Simulation summary

Calculations on OH(ads) on CH3C-precovered Rh(111) with a CH3C areal density of 6.0 × 10^14 cm⁻² (1.01 nm² cell) with rev-vdW-DF2 yield a d_min(O–Rh), adsorbate O to surface Rh of 2.12 angstrom and an intra-adsorbate O–H bond length of 0.98 angstrom.